DFT results

1. Cd2SnSe4 in I-4, no. 82, wavelength: 589: HSE06 with independent particles, at long wavelengths long-wave refractive index by independent particles on HSE06's bands 2.56, long-wave birefringence by independent particles on HSE06's bands 0.022
2. GeS3 in P2_1/m, no. 11, wavelength: 589: HSE06 with independent particles, at long wavelengths long-wave refractive index by independent particles on HSE06's bands 3.13, long-wave birefringence by independent particles on HSE06's bands 0.500 [experiment: GeS3 (amorphous): refractive index = 2.113 (at 589 nm)]
3. scheelite-type GdVO4, wavelength: 589: HSE06 with independent particles, at long wavelengths long-wave refractive index by independent particles on HSE06's bands 2.13, long-wave birefringence by independent particles on HSE06's bands 0.097
4. HfS3 in P2_1/m, no. 11, wavelength: 589: HSE06 with independent particles, at long wavelengths long-wave refractive index by independent particles on HSE06's bands 2.61, long-wave birefringence by independent particles on HSE06's bands 0.261
5. CsCuTe3 in C2/c, no. 15, wavelength: 589: HSE06 with independent particles, at long wavelengths long-wave refractive index by independent particles on HSE06's bands 2.82, long-wave birefringence by independent particles on HSE06's bands 0.897